First-principles data

[r2SCAN with HSE06 band edges] tetragonal ordered In₀.₅Al₀.₅P (P4̄m2), magnesium dopant on an indium site, with the pure elements as reservoirs (remark: not checked against measurements): E_form (E_F at midgap) = -0.35 eV, favoured charge state with the Fermi energy at the middle of the band gap = -1 e
[rev-vdW-DF2 with HSE06 band edges] cubic ordered ZnSe₀.₂₅S₀.₇₅ (P4̄3m), arsenic at an interstitial site, an ordered alloy, with the pure elements as reservoirs (remark: a lower state may be missing; not checked against measurements): E_form (E_F at midgap) = 3.71 eV, favoured charge state with the Fermi energy at the middle of the band gap = 0.00 e